Crystal, System, Method, Remark, Harmonic frequency [cm^-1]
amorphous SiO2 with 4.1 OH per nm², "loss peak (mostly the O-H stretch of hydrogen-bonded OH bonded to Si; the higher in wavenumber of 2 such) in the infrared difference spectrum (after less before, reacting groups only, field normal to the surface, 20 cm-1 line width) of the step O-H* + SiMe3Cl → O-SiMe3* + HCl, 1.5 nm² cell", r²SCAN+rVV10, "such values missed their lab check in r2SCAN+rVV10; one small patch, and a learned potential made the glass; the product may have lower forms", 3676
hydroxylated m-HfO₂(-111) with 2.3 terminal and 2.3 bridging OH groups per nm², "band of the bend of OH bonded to two Hf (mixed with the Hf-O stretch of OH bonded to two Hf; the 3rd highest in wavenumber of 3 such; one mode per cell) at the reacting site before the step O-HfCl3* + H2O → O-HfCl2(OH)* + HCl (earlier: HfCl4 binds at O-H and loses Cl as HCl), cell area 1.3 nm²", rev-vdW-DF2, such values missed their lab check in r2SCAN+rVV10, 477
"Si(111), with one H on each top Si atom", "gain peak (mostly the Si-H stretch of SiH bonded to three Si) in the infrared difference spectrum (after less before, reacting groups only, field normal to the surface, 20 cm-1 line width) of the step Si-H* + MoO2Cl2 → Si-MoO2Cl* + HCl, 1.2 nm² cell", r²SCAN+rVV10, the product may have lower forms, 2174
β-Si3N4(0001) with 6.0 NH2 and 6.0 NH per nm², "gain peak (mostly the bend of NH bonded to two Si) in the infrared difference spectrum (after less before, reacting groups only, field normal to the surface, 20 cm-1 line width) of the step N-H* + SiH3(NiPr2) → N-SiH3* + HNiPr2, 1.5 nm² cell", r²SCAN+rVV10, such values missed their lab check in r2SCAN+rVV10; the product may have lower forms, 1203